DFT results

Task: estimate the r2SCAN result for Ti2NbFe3 (P4/mmm, #123).
Answer: Ti 3d electron count per atom (filled states) 2.9, occupied Ti 3d band center relative to the Fermi level -1.95 eV, Nb 4d electron count per atom (filled states) 4.3, occupied Nb 4d band center relative to the Fermi level -2.70 eV, Fe 3d electron count per atom (filled states) 6.8 and occupied Fe 3d band center relative to the Fermi level -2.14 eV

Q: What does r2SCAN give for CaPd2Sn (Pmmn)?
A: The interband ε_2 at 0.5 eV is 17, the interband ε_2 at 0.75 eV is 26, the interband ε_2 at 1 eV is 24, the interband ε_2 at 1.25 eV is 23, the interband ε_2 at 1.5 eV is 19 and the interband ε_2 at 2 eV is 10.

Task: estimate the r2SCAN result for Sc2Pd3Ge2 (C2/m, #12).
Answer: computed energy band gap 0.00 eV

Q: What does r2SCAN give for Zr3Ir (I-42m, #121)?
A: The unscreened Drude ħω_p is 2.01 eV, the smallest eigenvalue of the unscreened plasma frequency tensor is 1.91 eV, the LSPR quality factor −ε′/ε″ (λ = 633 nm) is 0.19, the total solar absorptance of an opaque surface is 38 %, the T_lum (film thickness 10 nm) is 21 % and the mean imaginary part of the interband dielectric function from 800 to 2500 nm is 57.

Task: estimate the r2SCAN result for La2Ni3ZnAs4 (P-4m2, #115).
Answer: ħω_p 3.00 eV, square root of the mean-square Fermi velocity 3.83 ×10⁵ m/s, product of resistivity and mean free path 23.3 ×10⁻¹⁶ Ω m², minimum unscreened plasma frequency 2.41 eV, maximum Drude plasma frequency 3.26 eV and resistivity scaling figure of merit ρλ for the best axis 20.3 ×10⁻¹⁶ Ω m²

Q: What does r2SCAN+rVV10 shifted to the HSE06 gap give for GdSiTe3 (R-3, #148)?
A: The zero-frequency electronic refractive index is 2.90, the ε_∞ is 8.41, the real part of the complex refractive index at 589 nm is 3.47, the optical birefringence (λ → ∞) is 0.310, the birefringence at 589 nm is 0.583 and the photon energy hν at the 1 per micron onset of direct absorption is 1.73 eV.

Q: What does r2SCAN give for Ba7In4 (P-6m2, #187)?
A: The bulk modulus B is 19 GPa.

Q: What does r2SCAN+rVV10 give for C10H14DyN3O10 (P-1, #2)?
A: The C 2p electron count per atom (filled states) is 2.7, the occupied C 2p band center relative to the valence band maximum is -5.54 eV, the O 2p electron count per atom (filled states) is 4.5 and the occupied O 2p band center relative to the valence band maximum is -4.85 eV.

Task: estimate the r2SCAN result for LaCu2AsN (Cmcm, #63).
Answer: product of resistivity and electron mean free path along the least favourable axis 26.3 ×10⁻¹⁶ Ω m²

Task: estimate the r2SCAN result for Mg2HfS4 (P4122, #91).
Answer: 11 component of the elastic stiffness tensor in Voigt notation 118 GPa, 12 component of the elastic stiffness tensor in Voigt notation 38.9 GPa, 13 component of the elastic stiffness tensor in Voigt notation 61.4 GPa, 33 component of the elastic stiffness tensor in Voigt notation 93.1 GPa, 44 component of the elastic stiffness tensor in Voigt notation 40.2 GPa and 66 component of the elastic stiffness tensor in Voigt notation 17.6 GPa

Q: What does r2SCAN+rVV10 give for Rb2TeSe2 (Cmc21)?
A: The minimum tellurium–selenium bond distance d_min is 2.58 angstrom and the minimum rubidium–selenium bond distance d_min is 3.48 angstrom.

Q: What does r2SCAN give for La2Pt3Al4Si2 (Cmmm, #65)?
A: The minimum platinum–silicon bond distance d_min is 2.43 angstrom, the minimum platinum–aluminum bond distance d_min is 2.54 angstrom and the minimum lanthanum–silicon bond distance d_min is 3.21 angstrom.

Q: What does r2SCAN give for K3Cd2PdF9 (P-3m1, #164)?
A: The formation energy is -2.48 eV/atom.

Task: estimate the r2SCAN+rVV10 result for Rb4CrS4 (P42/nmc).
Answer: electron mass m* in the basal (ab) plane 2.2 m₀ and electron effective mass m_e* along the c direction 8.4 m₀

Q: What does r2SCAN+rVV10 give for Ca3As2 (P-3m1, #164)?
A: The electron mass m* in the basal (ab) plane is 0.89 m₀ and the electron effective mass m_e* along the c direction is 0.64 m₀.

Q: What does r2SCAN+U give for Fe2V4O13 (P21/c, #14)?
A: The effective hole mass parallel to b is 5.9 m₀, the hole effective mass at 5° from the a axis is 14 m₀ and the hole mass 5° off the ab-plane normal is 28 m₀.